{"formula": "regular Ga–O bond near the Al2SiO5/GaN(0001) interface", "case": "0.1 Å into the amorphous Al2SiO5 from interface 1, the Ga face, (0001), of GaN against Al2SiO5, total charge 0, reaction: Ga-O + H2 → Ga-H + H-O", "xc": "HISS", "remark": "one path at one site in one model; the products have a lower arrangement; not checked against measurements", "energy of the final state relative to the neutral site alone and H2 in the gas [eV]": 1.69}
{"formula": "an O vacancy near the interface of orthorhombic HfO2(100) on amorphous SiO2", "case": "5.8 Å into the orthorhombic HfO2 from interface 1, total charge 0, reaction: among the atoms of the O vacancy + H2, a step that breaks Hf-H and forms Hf-H and Hf-H", "xc": "HSE06 hybrid DFT", "remark": "one path at one site in one model; not checked against measurements", "energy of the final state relative to the neutral site alone and H2 in the gas [eV]": -1.21}